Computed values

Zn on Si's site near the interface of amorphous SiO2 on amorphous InGaZnO4 (model 2), 1.6 Å into the amorphous SiO2 from interface 2, at a site bonded to 4 O
functional: HSE06
remark: one site in one model; includes a wider rearrangement of the stack; involves a charge at which the stack's own anions bond to each other; not converged with the cell's size; this method missed its lab check
thermodynamic charge-state transition energy (+2/+1) measured from the valence band top of amorphous InGaZnO$_{4}$: 0.56 eV
E$_{c}$ − E(+2/+1), amorphous InGaZnO$_{4}$: 2.06 eV
thermodynamic charge-state transition energy (+2/+1) measured from the valence band top of amorphous SiO$_{2}$: 1.38 eV
E$_{c}$ − E(+2/+1), amorphous SiO$_{2}$: 6.09 eV
thermodynamic charge-state transition energy (+1/-2) measured from the valence band top of amorphous InGaZnO$_{4}$: 1.36 eV
E$_{c}$ − E(+1/-2), amorphous InGaZnO$_{4}$: 1.27 eV

N on O's site near the interface of amorphous Al2O3 on amorphous InGaZnO4, 6.6 Å into the amorphous InGaZnO4 from interface 2, at a site bonded to 2 Ga + 1 In + 1 Zn
functional: HSE06
remark: one site in one model; a metastable level; the glass itself may hold the carrier; includes a wider rearrangement of the stack; not converged with the cell's size; an unsure charge correction; this method missed its lab check
thermodynamic charge-state transition energy (+5/+4) measured from the valence band top of amorphous InGaZnO$_{4}$: 2.35 eV
E$_{c}$ − E(+5/+4), amorphous InGaZnO$_{4}$: 0.27 eV
thermodynamic charge-state transition energy (+5/+4) measured from the valence band top of amorphous Al$_{2}$O$_{3}$: 2.29 eV
E$_{c}$ − E(+5/+4), amorphous Al$_{2}$O$_{3}$: 3.15 eV